Calculated properties

Task: estimate the transition-state theory on RPBE//r2SCAN+rVV10 result for the reaction Sn (second layer) + Si (top layer) → Sn (top layer) + Si (second layer) (direct exchange between the top two layers; the two bonded atoms swap places directly, with no adatom or vacancy to help) on H-terminated Si(001)-(2×1) under −1.5% in-plane strain (2.29 nm² cell) (remark: not checked against measurements).
Answer: log10[k(400 °C)/s⁻¹] -4.7, log10[k(600 °C)/s⁻¹] -0.4, log10[k(800 °C)/s⁻¹] 2.3 and log10[k(1000 °C)/s⁻¹] 4.1

Task: estimate the r2SCAN-D4//ωB97X-D3(BJ) result for the splitting of a free LaH2(OH) molecule into neutral LaH(OH) and H fragments (remark: not checked against measurements).
Answer: bond dissociation energy D_0 2.75 eV

Task: estimate the r2SCAN+rVV10//rev-vdW-DF2 result for CH3CH2CH* dissociation to CH3CH2C* and H* on the Mo/N termination of β-Mo2N(001) (remark: not checked against measurements).
Answer: ΔrE for separately adsorbed species -0.58 eV

Q: What does r2SCAN+rVV10 give for the reaction Si-H + H2O → Si-OH + H2 of one molecule with one Si-H bond in silicon-rich hydrogenated amorphous silicon nitride (SiN:H) with 13% H (modelled as Si52N56H16) (mean over 3 typical bonds) (remark: barely checked against measurements; the glass is a bond-switching model; probably about 0.2 eV too low, to judge by coupled cluster on molecules)?
A: The E(TS) − E(free molecule) − E(empty glass) is 1.36 eV and the ΔE‡ relative to the molecule's lowest minimum beside the bond is 1.85 eV.

Task: estimate the r2SCAN with HSE06 band edges result for interstitial N in ferroelectric LiTaO3 [R3c] (in the growth that favours it most, with chemical potentials relative to the elements of -1.03 eV for N) (remark: a lower state may be missing; not checked against measurements).
Answer: formation energy (charge +3, Fermi level at VBM) -1.69 eV, formation energy (charge +2, Fermi level at VBM) 0.47 eV, formation energy (charge +1, Fermi level at VBM) 3.11 eV, formation energy (charge 0, Fermi level at VBM) 5.45 eV, formation energy (charge -1, Fermi level at VBM) 8.75 eV and formation energy (charge -2, Fermi level at VBM) 13.11 eV

Task: estimate the CCSD(T) with measured sublimation enthalpies and rev-vdW-DF2's formation energy of the solid result for the reaction Ir(EtCp)(cod)(g) + 1/2 Si2Cl6(g) + 4 H2(g) → IrSi(s) + cyclo[C(CHCH3)CHCHCHCH](g) + 2 C2H4(g) + C2H2(g) + 2 CH4(g) + 3 HCl(g) (cod: 1,5-cyclooctadiene).
Answer: ΔH_rxn(298 K) 3.09 eV

Task: estimate the rev-vdW-DF2 result for the reaction SiH2Br* → SiHBr* + H* on Si-terminated ZrSi2(021) (axes c < a < b).
Answer: silicon-hydrogen distance in the activated complex (bond being broken) 1.78 Å, rigid-slab imaginary frequency at the first-order saddle point, given as a positive number 355 cm-1, total net Bader charge of the adsorbed species in the TS geometry -0.59 e and ZPE(TS) − ZPE(reactant state) -0.10 eV

Task: estimate the r2SCAN+rVV10 result for a free-standing (001) film of 6 cation layers cut from tetragonal (P42/nmc) HfO2 (indexed on a 3.6 × 3.6 × 5.2 Å cell, at +3% biaxial strain, bare, held to its symmetry) (remark: not checked against measurements; keeps its phase only while its symmetry is held).
Answer: cation layer 1–2 spacing (surface layer = 1, avg. of both sides) 2.583 Å, cation layer 2–3 spacing (surface layer = 1, avg. of both sides) 2.574 Å and cation layer 3–4 spacing (surface layer = 1, avg. of both sides) 2.566 Å

Task: estimate the CCSD(T)//PBE0-D3(BJ) result for the gas-phase reaction Al(acac)I2 → Al(acac)I + I (acac: acetylacetonate) (remark: not checked against measurements).
Answer: reaction enthalpy ΔrH at T = 298 K 365.5 kJ/mol

Q: What does DFT-LDA give for wz-AlN:Ca,Zr with 16.7% Ca and 16.7% Zr as percentages of all cation sites (stress-free, one quasi-random Al32Ca8Zr8N48 cell, single domain) (remark: not checked against measurements)?
A: The C11 is 265 GPa, the C12 is 138 GPa, the C13 is 123 GPa, the C33 is 207 GPa and the C44 is 78 GPa.

Task: estimate the scalar-relativistic r2SCAN result for an isolated pair of neutral Li and Sc atoms (lowest electronic state found, classical scattering by the repulsive part of the potential, Sc striking Li at rest, by laboratory energy) (remark: not checked against measurements).
Answer: nuclear contribution to the stopping cross section at 748 eV 287 eV Å², nuclear contribution to the stopping cross section at 2243 eV 394 eV Å², nuclear contribution to the stopping cross section at 7478 eV 506 eV Å² and nuclear contribution to the stopping cross section at 22433 eV 519 eV Å²

Task: estimate the r2SCAN meta-GGA result for the Ta(Zr)–H(i) center in monoclinic ZrO2 (charge 0, C1 symmetry).
Answer: H–Ta bond length at the defect 1.748 Å and total magnetic moment (spin contribution) 0 Bohr magnetons

Task: estimate the r2SCAN ΔSCF on r2SCAN+rVV10 geometries result for a C atom (in C2H5O3Zn; bonded to 2 H, O and C) of the adsorbed product of the step O-ZnEt* + O3 → O-Zn(OOOEt)* (earlier: ZnEt2 binds at O-H and loses Et as C2H6) on hydroxylated (0001) surface of wurtzite ZnO with 5.6 bridging OH groups per nm² (coverage 0.92 per nm²) (remark: not checked against measurements; the slab has an unscreened polarization field; the product may have lower forms).
Answer: core-level C 1s binding-energy shift (relative to C bonded to 3 H and C in gaseous ZnEt2) -0.62 eV, initial-state part of the C 1s shift (relative to C bonded to 3 H and C in gaseous ZnEt2) 0.51 eV and final-state (screening) part of the C 1s shift (relative to C bonded to 3 H and C in gaseous ZnEt2) -1.13 eV

Q: What does r2SCAN meta-GGA give for HfO2 in the monoclinic P21/c phase with cation-site fractions of 12.5% Y and 6.25% Ge and a compensating O-site vacancy fraction of 3.12% (stress-free, one quasi-random Hf26Y4Ge2O62 cell) (remark: not checked against measurements)?
A: The energy difference from the polar Pca2_1 phase, E − E(Pca2_1) is -33.8 meV per formula unit.

Q: What does rev-vdW-DF2 give for the elementary step WOBr2* + * → WBr2* + O* on W(110)?
A: The tungsten-oxygen distance in the activated complex (bond being broken) is 2.40 Å, the rigid-slab imaginary frequency at the first-order saddle point, given as a positive number is 23 cm-1, the total net Bader charge of the adsorbed species in the TS geometry is -1.37 e and the ZPE(TS) − ZPE(reactant state) is -0.01 eV.

Task: estimate the r2SCAN meta-GGA result for Pd solute atom at the Σ3 (112) symmetric tilt grain boundary about [1-10] in fcc Cu (substituting for Cu 2.5 Å from the boundary plane, one solute atom per 0.63 nm²) (remark: this method missed its lab check).
Answer: solute binding energy relative to a substitutional site in bulk Cu, negative if bound -0.01 eV

Task: estimate the HSE06 hybrid DFT result for the P(O) defect in InGaZnO4 [P2/m] (with its cations ordered, on the O site with 2 Ga + 2 Zn neighbours at a mean 2.03 Å, net spin 1 μB at charge 0 and 0 μB at charge -1, in a metastable form at charge -1) (remark: one charge is never the lowest (negative U)).
Answer: (0/−) acceptor level above the valence band 2.53 eV and (0/−) acceptor level below the conduction band 0.49 eV

Task: estimate the HSE06 hybrid DFT result for the Σ11 (441)/(-2-25)[1-10] asymmetric tilt grain boundary in diamond-cubic Si (remark: from thin grains and few k-points, so it can be tenths of an eV off).
Answer: calculated band-gap energy 1.17 eV, highest occupied level relative to the bulk VBM -0.03 eV and energy of the lowest empty state relative to the bulk conduction-band edge 0.01 eV

Q: What does a mean-field microkinetic model on RPBE//rev-vdW-DF2 (worse than guessing on published processes) give for the Rh(CH2CHCH2)3/Si2H6 thermal ALD process for RhSi on Si-terminated RhSi(011) (MnP type, b < a < c setting) (doses: 10 Pa for 2 s then 100 Pa for 10 s, with 5 s purges) (remark: this model missed its lab check; growth from the precursor alone may be false; the precursor already loosens a ligand as it lands; the model has no sink for the precursor's carbon, so any that stays limits growth; no growth of RhSi, with solid SiC favoured; that may be false, as this functional puts deposition too far uphill; not yet steady)?
A: The net growth per cycle (GPC) of Rh at 100 °C is 0.037 atoms/nm² and the net growth per cycle (GPC) of Si at 100 °C is 0.049 atoms/nm².

Task: estimate the CCSD(T)//PBE0-D3(BJ) result for the gas-phase reaction SiCl3(NH2) → SiCl3 + NH2 (remark: not checked against measurements).
Answer: BDE_298 457.7 kJ/mol

Q: What does ωB97M-V/SMD//B3LYP-D4 give for the first transition state in the aqueous cleavage of the Si-O bond of Si(OH)F2-OSiH3 (a cluster model of SiO2) by water (helped by F⁻) (3 further explicit waters, etchant at 1 mol/L, associative path; at this point: Si-O forms and H transfer)?
A: The Wiberg bond index of the Si–O bond to the leaving group is 0.72, the IAO-derived charge of the silicon center is 1.99 e, the IAO atomic charge on the departing O atom is -1.02 e and the Wiberg index of the developing Si···O bond is 0.25.

Task: estimate the LAK + defect scattering theory result for the Ta(i) defect in Al3Ta [I4/mmm] (D022 structure) (remark: not checked against measurements; only the initial slope, as a whole at.% may add far less; may not be converged with the cell's size; a host atom left its site as it relaxed; spin-orbit coupling would change it).
Answer: Tr(Δρ0)/(3c) (c → 0) 155 μΩ cm per at.%

Q: What does rev-vdW-DF2//r2SCAN+rVV10 give for the reaction Sn* + 4 F* + SiH4(g) → Sn vacancy + SnHF3(g) + SiH3F(g) at a top Sn atom (originally bonded to 5 O and 1 F) on fluorinated (110) face of rutile-phase SnO2 carrying 9.3 fluorine atoms per square nanometer (1.29 nm² cell) (remark: r2SCAN+rVV10 missed its lab check on which materials etch; sensitive to the slab's thickness)?
A: The ΔE_rxn per atom removed (overall reaction) is 3.66 eV.

Task: estimate the harmonic transition-state theory on r2SCAN+rVV10//rev-vdW-DF2 result for N2H4* dissociation to 2 NH2* on Ir(111) pre-covered with 13.6 F atoms/nm² (1.03 nm² cell) (remark: the same calculation in rev-vdW-DF2 missed its lab check on clean surfaces' barriers; no saddle, and the path may rise further).
Answer: log10(kf/s⁻¹) at 200 °C 4.3, log10(kf/s⁻¹) at 300 °C 6.0, log10(kf/s⁻¹) at 400 °C 7.2 and common logarithm of the rate constant of the back reaction in s⁻¹ per site, at 300 °C and unit coverages 7.2